crystal  symmetry  case  functional  remark  result
rutile GeO2  P42/mnm  Al on Ge's site next to Si on Ge's site, charge -1, atom: Al with 6 O at 1.89 to 1.91 Å, part of the defect  PBEsol ΔSCF on r²SCAN geometries  such values missed their lab check, which had only other elements  Al 2p core-level binding energy shift relative to substitutional Al on the Ge site in charge state -1 0.09 eV
TaN(001)/a-Al₂O₃/TaN(001) (+4.8 O/nm²)  -  Al atom (bonded to 5 O at 1.75 to 1.99 Å; bonded to the added O; 3.8 Å into the amorphous Al2O3 from the electrode's outer plane) at interstitial O (2.0 Å into the amorphous Al2O3 from the electrode's outer plane) in a stack  PBEsol ΔSCF on r²SCAN geometries  atoms' shifts narrowly missed their lab check; one small model of the interface; the stack has a lower, rebuilt form; includes a wider rearrangement of the stack; atoms move off their sites; the frozen core made Al's shifts 12% off in test molecules  Al 2p binding energy shift with respect to the same atom without the defect -0.68 eV; initial-state Al 2p binding energy shift relative to the same atom in the defect-free structure -0.70 eV; final-state contribution to the Al 2p core-level shift relative to the same atom without the defect 0.02 eV
Mo(110)/a-Al₂O₃/Mo(110)  -  Al atom (bonded to 6 O at 1.85 to 2.09 Å; 3.0 Å into the amorphous Al2O3 from the electrode's outer plane) in a stack  PBEsol ΔSCF on r²SCAN geometries  atoms' shifts narrowly missed their lab check; one small model of the interface; the stack has a lower, rebuilt form; the shift's zero is unsure by a few tenths of an eV; the frozen core made Al's shifts 12% off in test molecules  Al 2p peak shift toward higher binding energy from the average position in a-Al₂O₃ at 3 to 5.5 Å from the metal surface -0.25 eV; initial-state Al 2p binding-energy shift, referenced to the average in the a-Al₂O₃ at 3–5.5 Å from the metal -0.05 eV; Al 2p final-state shift vs. the mean BE in a-Al₂O₃ at 3–5.5 Å from the metal -0.20 eV
amorphous Al₂O₃ on an amorphous InGaZnO₄ substrate  -  Al atom (bonded to 5 O at 1.78 to 1.93 Å; 4.7 Å from the defect's centre; 1.1 Å into the amorphous Al2O3 from the interface) at an O vacancy with added N (charge +5; 1.9 Å into the amorphous InGaZnO4 from the interface) in a stack  r²SCAN ΔSCF on HSE06 geometries  atoms' shifts narrowly missed their lab check; one small model of the interface; includes a wider rearrangement of the stack; an unsure alignment; atoms move off their sites; the passivant doesn't stay bonded at the defect; the frozen core made Al's shifts 12% off in test molecules  Al 2p binding energy shift with respect to the same atom without the defect 0.95 eV
amorphous Al₂O₃ on an amorphous InGaZn₄O₇ substrate  -  Al atom (bonded to 5 O at 1.75 to 2.01 Å; 3.0 Å from the defect's centre; 3.1 Å into the amorphous Al2O3 from the interface) at an O vacancy with added S (charge +6; 0.9 Å into the amorphous Al2O3 from the interface) in a stack  r²SCAN ΔSCF on HSE06 geometries  atoms' shifts narrowly missed their lab check; one small model of the interface; includes a wider rearrangement of the stack; an unsure alignment; atoms move off their sites; the passivant doesn't stay bonded at the defect; the frozen core made Al's shifts 12% off in test molecules  Al 2p BE shift (reference: mean peak position inside the amorphous Al₂O₃, defect absent) 1.61 eV
monoclinic HfO2  P21/c  Al on Hf's site next to S on O's site, charge -1, on the O site with 4 Hf at 2.14 to 2.25 Å, atom: Al with 4 O at 1.80 to 1.99 Å and 1 S at 2.24 Å, part of the defect  HSE06 ΔSCF on r²SCAN geometries  such values missed their lab check, which had only other elements  Al 2p core-level binding energy shift relative to substitutional Al on the Hf site in charge state -1 -0.77 eV
(0001) GaN capped with Al₂O₃  -  Al atom (bonded to 4 O at 1.66 to 1.92 Å; 2.3 Å from the defect's centre; 4.2 Å into the amorphous Al2O3 from the interface at the N face (000-1) of GaN) at interstitial H (charge +1; 2.1 Å into the amorphous Al2O3 from the interface at the N face (000-1) of GaN) in a stack  HSE06 ΔSCF  atoms' shifts narrowly missed their lab check; one small model of the interface; the glass has partly ordered; includes a wider rearrangement of the stack; the frozen core made Al's shifts 12% off in test molecules  Al 2p binding energy shift with respect to the same atom without the defect 0.50 eV
amorphous HfO₂ on an amorphous Al₂O₃ substrate  -  Al atom (bonded to 4 O at 1.70 to 1.84 Å; 2.6 Å from the defect's centre; 4.4 Å into the amorphous Al2O3 from the interface) at an O vacancy (charge +2; 5.1 Å into the amorphous Al2O3 from the interface) in a stack  PBEsol ΔSCF on HSE06 geometries  atoms' shifts narrowly missed their lab check; one small model of the interface; includes a wider rearrangement of the stack; the frozen core made Al's shifts 12% off in test molecules  Al 2p BE shift (reference: mean peak position inside the amorphous Al₂O₃, defect absent) 1.29 eV; Al 2p core-level shift in the initial-state approximation, relative to the average for atoms inside the amorphous Al₂O₃ in the absence of the defect 1.30 eV; total minus initial-state Al 2p BE shift, both measured from the mean line inside the amorphous Al₂O₃ with the defect absent -0.01 eV
aluminum arsenide  -  (Si_Al–Te_As) defect complex, charge 0, atom: Al with 3 As at 2.44 to 2.45 Å and 1 Te at 2.64 Å, 2.6 Å from the defect  PBEsol ΔSCF on r²SCAN geometries  such values missed their lab check, which had only other elements; one k-point can split like atoms by about 0.3 eV  Al 2p core-level shift relative to the perfect crystal 0.12 eV
amorphous Al₂O₃ on an amorphous In₃GaZn₂O₈ substrate  -  Al atom (bonded to 5 O at 1.85 to 1.91 Å; 2.4 Å from the defect's centre; 0.7 Å into the amorphous Al2O3 from the interface) at an O vacancy (charge +2; 0.4 Å into the amorphous Al2O3 from the interface) in a stack  PBEsol ΔSCF on HSE06 geometries  atoms' shifts narrowly missed their lab check; one small model of the interface; includes a wider rearrangement of the stack; the frozen core made Al's shifts 12% off in test molecules  Al 2p BE shift (reference: mean peak position inside the amorphous Al₂O₃, defect absent) 0.82 eV; Al 2p core-level shift in the initial-state approximation, relative to the average for atoms inside the amorphous Al₂O₃ in the absence of the defect 1.05 eV; total minus initial-state Al 2p BE shift, both measured from the mean line inside the amorphous Al₂O₃ with the defect absent -0.23 eV
alpha-alumina  R-3c  (Ca_Al–N_O) defect complex, charge 0, atom: Al with 5 O at 1.77 to 2.16 Å and 1 N at 1.90 Å, 1.9 Å from the defect  HSE06 ΔSCF on r²SCAN geometries  such values missed their lab check, which had only other elements  Al 2p core-level shift relative to the perfect crystal -0.17 eV
pseudomorphic Al0.25Ga0.75N on GaN(0001)  -  Al atom (bonded to 3 N at 1.81 Å; 2.4 Å from the defect's centre; 3.4 Å into the Al0.25Ga0.75N from the interface at the N face (000-1) of GaN) at an N vacancy (charge +3; 4.1 Å into the Al0.25Ga0.75N from the interface at the N face (000-1) of GaN) in a stack  HSE06 ΔSCF  atoms' shifts narrowly missed their lab check; one small model of the interface; the alloy is an ordered stand-in; the frozen core made Al's shifts 12% off in test molecules  E_B(Al 2p) − ⟨E_B⟩(Al 2p inside defect-free Al₀.₂₅Ga₀.₇₅N) 1.80 eV
Al₂O₃ on arsenic-terminated (001) In₀.₅Ga₀.₅As  -  Al atom (bonded to 1 F at 1.77 Å, 4 O at 1.94 to 2.29 Å and 1 As at 2.58 Å; bonded to the added F; 1.3 Å into the amorphous Al2O3 from the interface) at an As dangling bond (backed by one Al, one Ga and one In) with added F (charge -2; 0.1 Å into the In0.5Ga0.5As from the interface) in a stack  r²SCAN ΔSCF on HSE06 geometries  atoms' shifts narrowly missed their lab check; one small model of the interface; the alloy is an ordered stand-in; the passivant doesn't stay bonded at the defect; the defect has rebonded away from its first site; the frozen core made Al's shifts 12% off in test molecules  Al 2p BE shift (reference: mean peak position inside the amorphous Al₂O₃, defect absent) -0.97 eV
Al2O3 on Si(001)  -  Al atom (bonded to 4 O at 1.82 to 2.04 Å and 1 Al at 2.78 Å; 1.6 Å from the defect's centre; 2.5 Å into the amorphous Al2O3 from the interface) at an O vacancy (charge 0; 2.8 Å into the amorphous Al2O3 from the interface) in a stack  r²SCAN ΔSCF on HSE06 geometries  atoms' shifts narrowly missed their lab check; one small model of the interface; the frozen core made Al's shifts 12% off in test molecules  Al 2p BE shift (reference: mean peak position inside the amorphous Al₂O₃, defect absent) -0.72 eV